ordered TiS0.5Se0.5Te [P3m1], -1.2% biaxial strain in the (0001) plane by rVV10 → lowest optical phonon frequency at Γ (imaginary shown as negative) 22.53 cm⁻¹